Simulation summary

We ran HSE on (V_N + O) near the interface of polar-oriented GaN with overlying Si₃N₄ (1.4 Å into the amorphous Si3N4 from interface 2, the N face, (000-1), of GaN against Si3N4) (remark: one site in one model) and found that its total spin magnetization in charge state +1 is 0.00 Bohr magnetons, its d_min of the O atom (bond to Si, q = +1) is 1.616 Å and its net atomic charge on the O atom from IAO population analysis, charge state +1 is -0.88 e.
We ran HSE on B on Si's site with added H near the interface of Si3N4 on Si(001) (9.3 Å into the Si from interface 1) (remark: one site in one model) and found that its total spin magnetization in charge state 0 is 0.00 Bohr magnetons.
We ran rev-vdW-DF2 on r2SCAN+rVV10 geometries on a single O₂ molecule on freestanding graphene with a pore formed by removing one six-carbon ring and capping each of the 6 edge atoms with one H (at the transition state for passing through) and found that its total spin magnetic moment is 1.8 Bohr magnetons.
When interstitial H near the SiO₂/Si₀.₇₅Ge₀.₂₅(110) interface, with the Si₀.₇₅Ge₀.₂₅ strained to Si (9.5 Å into the Si0.75Ge0.25 from interface 2, bonded to 2 Si at charge +1, bonded to 1 Si at charge -1) is calculated with HSE (remark: one site in one model), the total spin magnetization in charge state -1 is 0.00 Bohr magnetons, the d_min of the H atom (bond to Si, q = -1) is 1.641 Å and the net atomic charge on the H atom from IAO population analysis, charge state -1 is -0.23 e.
We ran HSE on oxygen vacancy near the a-La₂O₃/a-HfO₂ interface (1.5 Å into the amorphous La2O3 from interface 2, at a site bonded to 1 Hf + 2 La) (remark: one site in one model) and found that its total spin magnetization in charge state 0 is 0.00 Bohr magnetons and its min. Hf-La distance across vacancy (charge state 0) is 3.76 Å.
We ran r2SCAN+rVV10 on a single F atom on pristine freestanding graphene (at the transition state for passing through) (remark: bonds of the sheet break open) and found that its total spin magnetic moment is 1 Bohr magnetons.
When a W vacancy (V_W) close to the interface between amorphous HfO₂ and the underlying monolayer WSe₂ (3.2 Å into the monolayer WSe2 from interface 1, at a site bonded to 6 Se) is calculated with HSE06+D3(BJ) (remark: one site in one model; the carrier is trapped on other atoms nearby; the defect moves or rebonds away from this site), the total spin magnetization in charge state +1 is 1 Bohr magnetons, the minimum selenium–selenium separation across the vacancy in the +1 charge state is 2.98 Å and the largest Hirshfeld-projected spin on any one atom, an W atom, charge state +1 is 0.38 Bohr magnetons.
We ran HSE on a Ga vacancy with added H near the interface of Al2O3 on As-terminated In0.5Ga0.5As(001) (5.4 Å into the In0.5Ga0.5As from interface 1, the upper As-terminated (001) face of In0.5Ga0.5As against Al2O3) (remark: one site in one model) and found that its total spin magnetization in charge state +2 is 0.00 Bohr magnetons, its d_min of the H atom (bond to As, q = +2) is 1.529 Å and its net atomic charge on the H atom from IAO population analysis, charge state +2 is 0.02 e.
We ran HSE on a missing O atom near the interface of SiO₂ with 4H-SiC(11̄00) (0.4 Å into the amorphous SiO2 from interface 1, at a site bonded to 2 Si) (remark: one site in one model) and found that its total spin magnetization in charge state +2 is 0.00 Bohr magnetons and its minimum silicon–silicon separation across the vacancy in the +2 charge state is 4.15 Å.
We ran HSE on an N vacancy with added O near the interface of SiO2 on Si3N4 (0.7 Å into the amorphous Si3N4 from interface 1) (remark: one site in one model) and found that its total spin magnetization in charge state 0 is 1 Bohr magnetons, its d_min of the O atom (bond to Si, q = 0) is 1.626 Å, its net atomic charge on the O atom from IAO population analysis, charge state 0 is -0.91 e and its largest Hirshfeld-projected spin on any one atom, an Si atom, charge state 0 is 0.67 Bohr magnetons.
We ran HSE on V_Si near the HfSiO₄/Si(001) interface (1.8 Å into the Si from interface 1, the upper (001) face of Si against HfSiO4, at a site bonded to 4 Si) (remark: one site in one model; the defect moves or rebonds away from this site) and found that its total spin magnetization in charge state 0 is 0.00 Bohr magnetons and its minimum silicon–silicon separation across the vacancy in the 0 charge state is 3.18 Å.
When oxygen-vacancy–chlorine complex near the interface of an amorphous SiO₂ film on amorphous InGaZnO₄ (5.6 Å into the amorphous SiO2 from interface 1) is calculated with HSE (remark: one site in one model), the total spin magnetization in charge state +1 is 0.00 Bohr magnetons, the d_min of the Cl atom (bond to Si, q = +1) is 2.005 Å and the net atomic charge on the Cl atom from IAO population analysis, charge state +1 is -0.26 e.
We ran HSE on an O vacancy with added N near the Al₂O₃/GaN(0001) interface (0.8 Å into the amorphous Al2O3 from interface 1, the Ga face, (0001), of GaN against Al2O3) (remark: one site in one model) and found that its total spin magnetization in charge state -1 is 0.00 Bohr magnetons, its d_min of the N atom (bond to Ga, q = -1) is 1.870 Å and its net atomic charge on the N atom from IAO population analysis, charge state -1 is -1.05 e.
We ran HSE on O_i point defect near the interface of a-HfO₂ on a-In₂O₃ (1.1 Å into the amorphous In2O3 from interface 2, bonded to 2 In + 1 O at charge +2, bonded to 1 Hf + 3 In at charge -2) (remark: one site in one model; the defect moves or rebonds away from this site; its depth differs with its charge) and found that its total spin magnetization in charge state +2 is 0.00 Bohr magnetons, its nearest-neighbour distance of the O atom (O–O), q = +2 is 1.426 Å and its net atomic charge on the O atom from IAO population analysis, charge state +2 is -0.44 e.
We ran rev-vdW-DF2 on r2SCAN+rVV10 geometries on one Br atom on suspended monolayer hexagonal BN with a hexavacancy of one ring (where it lands) and found that its total spin magnetic moment is 1 Bohr magnetons.
We ran HSE on niobium atom replacing tellurium in a free-standing 2H-MoTe₂ monolayer (remark: such sites, shapes and spins missed their lab check) and found that its total magnetic moment (spin only) in charge state +1 is 0.0 Bohr magnetons, its distance from Nb to the nearest Mo atom, charge state q = +1 is 2.55 Å, its Bader partial charge on the Nb atom, cell charge +1 is 0.79 e, its total magnetic moment (spin only) in charge state 0 is 1 Bohr magnetons, its distance from Nb to the nearest Mo atom, charge state q = 0 is 2.54 Å and its Bader partial charge on the Nb atom, cell charge 0 is 0.88 e.
We ran HSE on a Si dangling bond (backed by two Si and one Ge, a centre of the Pb family) with N in place of the Si near the interface of SiO₂ on pseudomorphic Si₀.₅Ge₀.₅(001) with the in-plane lattice constant of Si (0.9 Å into the Si0.5Ge0.5 from interface 1) (remark: one site in one model) and found that its total spin magnetization in charge state -2 is 0.00 Bohr magnetons, its d_min of the N atom (bond to Si, q = -2) is 1.630 Å and its net atomic charge on the N atom from IAO population analysis, charge state -2 is -1.13 e.
We ran HSE on O_i point defect near the interface of a-HfO₂ on a-InGaZnO₄ (6.1 Å into the amorphous InGaZnO4 from interface 1, bonded to 1 In + 1 O + 1 Zn at charge 0, bonded to 3 Ga + 1 In at charge -2) (remark: one site in one model) and found that its total spin magnetization in charge state -1 is 1 Bohr magnetons, its d_min of the O atom (bond to Ga, q = -1) is 1.908 Å, its net atomic charge on the O atom from IAO population analysis, charge state -1 is -0.54 e and its largest Hirshfeld-projected spin on any one atom, an O atom, charge state -1 is 0.68 Bohr magnetons.
When an extra Ir atom in amorphous SiOₓ with x = 1.5 (charge 0, mean over cells' lowest sites) is calculated with r²SCAN (remark: the glass is a bond-switching model), the total magnetic moment is 1 Bohr magnetons.
We ran HSE on a near-interface H_i at the GaN(11̄00)/SiO₂ interface (1.9 Å into the amorphous SiO2 from interface 2, bonded to 1 O at charge +1, bonded to 1 Si at charge -1) (remark: one site in one model; its depth differs with its charge) and found that its total spin magnetization in charge state -1 is 0.00 Bohr magnetons, its d_min of the H atom (bond to Si, q = -1) is 1.468 Å and its net atomic charge on the H atom from IAO population analysis, charge state -1 is -0.19 e.
When an O-vacancy defect near the HfO₂(100) (orthorhombic)/SiO₂ (amorphous) interface (3.0 Å into the orthorhombic HfO2 from interface 2, at a site bonded to 4 Hf) is calculated with HSE (remark: one site in one model; the defect moves or rebonds away from this site), the total spin magnetization in charge state +2 is 0.00 Bohr magnetons and the minimum hafnium–hafnium separation across the vacancy in the +2 charge state is 3.38 Å.
When Ga vacancy (V_Ga) near the heterojunction of pseudomorphic Al₀.₂₅Ga₀.₇₅N with GaN(0001) (3.5 Å into the Al0.25Ga0.75N from interface 2, the N face, (000-1), of GaN against Al0.25Ga0.75N, at a site bonded to 4 N) is calculated with HSE (remark: one site in one model; the defect moves or rebonds away from this site), the total spin magnetization in charge state +3 is 0.00 Bohr magnetons and the minimum nitrogen–nitrogen separation across the vacancy in the +3 charge state is 1.26 Å.
When a missing As atom with added O near the Al₂O₃-on-As-terminated-GaAs(001) interface (0.7 Å into the GaAs from interface 1, the upper As-terminated (001) face of GaAs against Al2O3) is calculated with HSE (remark: one site in one model), the total spin magnetization in charge state 0 is 1 Bohr magnetons, the d_min of the O atom (bond to Al, q = 0) is 1.717 Å, the net atomic charge on the O atom from IAO population analysis, charge state 0 is -0.95 e and the largest Hirshfeld-projected spin on any one atom, an Ga atom, charge state 0 is 0.28 Bohr magnetons.
When a missing indium atom near the interface of In₀.₅Ga₀.₅As coherently grown on InP(001) (8.1 Å into the In0.5Ga0.5As from interface 1, at a site bonded to 4 As) is calculated with HSE (remark: one site in one model; the defect moves or rebonds away from this site), the total spin magnetization in charge state +3 is 0.00 Bohr magnetons and the minimum arsenic–arsenic separation across the vacancy in the +3 charge state is 2.48 Å.
When F_Te in free-standing monolayer GaTe is calculated with HSE (remark: such sites, shapes and spins missed their lab check), the total magnetic moment (spin only) in charge state +1 is 0.0 Bohr magnetons, the distance from F to the nearest Ga atom, charge state q = +1 is 2.04 Å, the Bader partial charge on the F atom, cell charge +1 is -0.81 e, the total magnetic moment (spin only) in charge state 0 is 1 Bohr magnetons, the distance from F to the nearest Ga atom, charge state q = 0 is 2.00 Å and the Bader partial charge on the F atom, cell charge 0 is -0.83 e.
We ran r²SCAN on one excess Sb atom in hydrogenated a-Si with 10% H (charge -1, mean over cells' lowest sites) (remark: a learned potential made the glass) and found that its total magnetic moment is 0.0 Bohr magnetons.